First-principles data

Compound  Space group  Theory  Remark  Highest-frequency Γ mode without LO–TO splitting [cm-1]  experimental value
rock-salt PbSe  -  r2SCAN+rVV10  without LO-TO splitting  44  zone-centre TO phonon = 5.4 meV (far-infrared reflection)
Cu1 H12 I4 N4  C2/m  r2SCAN+rVV10  without LO-TO splitting  3474  -
S6 Sc1 Y3  R-3  r2SCAN  without LO-TO splitting  359  -
Pd1 S6 Ti2  P-1  r2SCAN+rVV10  without LO-TO splitting  477  -